| formula | symmetry | case | experiment | theory | remark | result |
|---|---|---|---|---|---|---|
| CdGaAlSeS2Te | P1 | - | - | r2SCAN+SOC | - | volume 26.1 Å^3/atom |
| MgIn2O4 | P21/m | - | - | DFT-r2SCAN | - | average nearest-neighbor distance around Mg (CN = 5) 2.074 Å |
| Zr$_4$SiGe | #97 | - | - | MACE-MPA-0 (machine-learned potential) | - | Γ-point frequency of the computational cell's topmost phonon branch 227.3 cm^-1; enthalpy of mixing ΔH$_{mix}$ from the I4/mcm end members Zr$_2$Si and Zr$_2$Ge 5.281 meV atom⁻¹ |
| Ti$_3$In | #69 | - | - | DFT-HSE06 | doubtful: the average over energy may be far from the value at the Fermi level itself, and can even change the other way | N(E) within ~0.4 eV of E$_F$ 0.642 states/eV per atom |
| Sr$_2$Sn$_2$AsP | #6 | - | - | DFT-r2SCAN | doubtful | enthalpy of mixing ΔH$_{mix}$ from the Cmcm end members SrSnAs and SrSnP 8.510 meV atom⁻¹ |
| Cu6SiO8 | F-43m | - | - | SCAN | doubtful: it includes the strain energy of another functional's geometry | ΔH$_f$ -0.76 eV atom⁻¹ |
| LN-type ZnSnO$_3$ | - | - | band gap = 3.4 eV | PBEsol+D3(BJ) | - | theoretical E$_g$^dir 1.286 eV |
| SnGe$_6$S$_3$Te$_4$ | #8 | - | - | PET-MAD-S 1.6 (machine-learned potential) | doubtful: it relaxed to a cell whose proportions differ from the given one's by over 8% | volume 27.3 Å^3/atom |
| Mn$_2$GeSiAs$_4$ | #82 | - | - | DFT-r2SCAN | not the ground state | net magnetic moment μ 1.25 μB per atom |
| Cd$_4$HgSeTe$_4$ | #82 | +2.4% [110] uniaxial strain | - | DFT-r2SCAN | - | volume 34.1 Å^3/atom |
| Ba$_4$HfGe$_3$O$_{12}$ | #123 | - | - | WC | - | theoretical E$_g$^dir 1.400 eV |
| WFe2Ni | P4/mmm | at 5 GPa | - | DFT-PBEsol | - | softest optical mode frequency at q = 0 (negative if unstable) 155.4 cm^-1 |